At the transition-state theory on r²SCAN+rVV10 (no better than guessing on published processes) level, the initial uptake of bis(ethylcyclopentadienyl)ruthenium after the inhibitor aniline (100 Pa; a layer with a one-molecule gap in each cell wherever it stays) on bare Ru(0001) versus β-Si3N4(0001) with 6.0 OH and 6.0 NH per nm² (precursor at 10 Pa) (remark: this method missed its lab check on sticking probabilities; first steps on ideal surfaces, not a film's selectivity; the slab has a lower form; this approach missed its lab check on selectivity; uptake on Ru(0001) may be too high) shows a base-10 logarithm of the Ru(0001)-to-hydroxylated-Si₃N₄ uptake rate ratio at 150 °C of 23.1, a base-10 logarithm of the Ru(0001)-to-hydroxylated-Si₃N₄ uptake rate ratio at 250 °C of 18.5 and a base-10 logarithm of the Ru(0001)-to-hydroxylated-Si₃N₄ uptake rate ratio at 350 °C of 15.3.